Calculations on Te incorporated on the Br sublattice (next to 3 Mn) in a sheet of Mn2PbBr6 (1 out of 18) with HSE03 yield an electron affinity of 5.8 eV.
With DFT-PBEsol, we obtain for the (100) surface of HfNi2Si2 [P4/nmm] (7.4 Å film) a work function of 4.5 eV.
Calculations on Co2Ir3NiW2 [Pm] with DFT-HSE06 (remark: doubtful: the cells may be in different spin or electronic states, so their differences needn't come from the stated change) yield a heat of formation of 0.0 eV/atom.
Calculations on the (1 0 0) surface of Sn2AuPdSr [P4/nmm] (4.7 Å slab) with DFT (LDA) (remark: doubtful) yield a density of states within about 0.2 eV of the Fermi energy of 0.682 states/eV per atom.
With r2SCAN+SOC, we obtain for Sb incorporated on the Hf sublattice in Zn3Hf3N [Fd-3m] (1 out of 12) a density of states within about 0.4 eV of the Fermi energy of 0.481 states/eV per atom.
Calculations on a neutral vacant Mn site (site 1 of 2) in SnMn2ZnO6 [R3] (periodic cell with 40 atoms) with DFT-PBEsol yield a total magnetization of the cell of 25 μB and a largest single-site spin moment (m_max) of 3.602 μB.
Calculations on a neutral vacant Rh site in NiRh2ScB [P4/mmm] (periodic cell with 30 atoms) with DFT-r2SCAN yield a density of states within about 0.4 eV of the Fermi energy of 0.241 states/eV per atom.
With DFT-PBEsol, we obtain for a neutral vacant Sn site in SnGeSi3 [C2/m] (periodic cell with 30 atoms) an average outward breathing displacement of the defect's nearest neighbours of -0.745 Å and a maximum atomic displacement in the host lattice of 2.294 Å.
Calculations on AlGa3P4S12Se4 [P1] with DFT-PBEsol yield an effective mass of electrons of 0.76 mₑ.
With DFT-HSE06, we obtain for Ti substituting for Nb in Nb2Rh9Zn [P4/mmm] (12.5% Ti) a density of states within about 0.4 eV of the Fermi energy of 0.515 states/eV per atom.
Calculations on Br incorporated on the S sublattice in AuLaSTe [Pbcm] (1 out of 8) with TM (remark: doubtful: it includes the strain energy of another functional's geometry) yield an energy of substitution of 0.6 eV.
Calculations on the (1 1 0) surface of Al4CuAg2 [Imm2] (11.3 Å slab) with BEEF-vdW yield a calculated bandgap energy of 0.0 eV.
With SevenNet-0 (machine-learned potential), we obtain for the neutral H interstitial in Al8Fe4U [C2/m] (26-atom host supercell, chemical potentials taken from the elemental phases) an E_form of -0.2 eV.
With PET-OMat-S (machine-learned potential), we obtain for a neutral Cd antisite on the Te site in Cd7Se5Te2 [I-4m2] (28-atom host supercell, chemical potentials taken from the elemental phases) an E_form of 2.6 eV.
With DFT (LDA), we obtain for the (11-20) surface of K6O2Se [P-31m] (13.8 Å slab) a calculated bandgap energy of 1.0 eV.
Calculations on a neutral F vacancy (3-fold site) in BaLaF5 [C2/c] (28-atom cell, from the pure elements) with DFT-PBEsol yield an E_form of 6.4 eV.
With DFT (LDA), we obtain for a neutral vacant Ta site in AlPd6Ta [P4/mmm] (32-atom host supercell, chemical potentials taken from the elemental phases) (remark: doubtful: it includes the strain energy of another functional's geometry) an E_form of 3.6 eV.
Calculations on CeNi2Ge2 [I4/mmm] with SCAN+rVV10 yield a density of states within about 0.4 eV of the Fermi energy of 1.222 states/eV per atom, a spin polarization near the Fermi level of 40.00 % and a largest single-site spin moment (m_max) of 0.623 μB.
With DFT-PBEsol, we obtain for Y6AsS5 [C2/m] a cell volume per atom of 21 Å³ per atom.
Calculations on Ta incorporated on the Zr sublattice in ZrI2Cl [Ama2] (1 out of 8) with r2SCAN+SOC (remark: doubtful: it includes the strain energy of another functional's geometry) yield an energy of substitution of 2.9 eV.
With TM, we obtain for the (11-20) surface of Pd2LaMg [R-3m] (9.0 Å slab) a calculated bandgap energy of 0.0 eV.
With DFT-PBEsol, we obtain for the (110) surface of Rh2ZnB [Cmcm] (5.6 Å film) a surface energy σ of 2.3 J m-2.
With DFT-PBEsol, we obtain for a (11-20) film of Zr2WVC4 (about 8 Å thick, with Ta for the outermost Zr) (remark: doubtful: the cells may differ in a second way, such as a distortion that only some of them made, so their differences needn't come from the stated change) a density of states within about 0.2 eV of the Fermi energy of 0.397 states/eV per atom.
With DFT-HSE06, we obtain for Sb incorporated on the Pd sublattice (9-fold site) in Pd3S [Cmcm] (1 out of 24) a density of states within about 0.4 eV of the Fermi energy of 0.355 states/eV per atom.
Calculations on Hf substituting for Y in YRh2GaSi [P4/nmm] (1 in 8) with DFT-PBEsol yield a density of states within about 0.4 eV of the Fermi energy of 0.459 states/eV per atom.
Calculations on Rh4NiZn [C2/m] with r2SCAN+rVV10 yield a heat of formation of -0.1 eV/atom.
Calculations on GaNi2Ti2 [P4/mbm] with r2SCAN+rVV10 yield a density of states within about 0.2 eV of the Fermi energy of 0.530 states/eV per atom.
Calculations on a neutral vacant O site (site 1 of 3) in tin sesquioxide (Sn2O3) [C2/m] (supercell size: 30 atoms, chemical potential limit: O-rich) with r2SCAN+D3(BJ) (remark: doubtful) yield an E_form of 4.3 eV.
With DFT-r2SCAN, we obtain for the (1 1 0) surface of InCrHf2 [P4/mmm] (9.2 Å slab) (remark: doubtful: the cells may be in different spin or electronic states, so their differences needn't come from the stated change) a surface energy σ of 2.0 J m-2.
Calculations on PtHfSe2Te2 [Cm] with r2SCAN+D3(BJ) yield a cell volume per atom of 26 Å³ per atom.
Calculations on Pb4Sr4S4Te3Se [R3m] with DFT-r2SCAN yield a heat of formation of -1.4 eV/atom.
With DFT-r2SCAN, we obtain for a neutral Al vacancy (site 5 of 6) in Al2O3 [Pm] (30-atom cell) a total magnetization of the cell of 3 μB and a largest single-site spin moment (m_max) of 0.642 μB.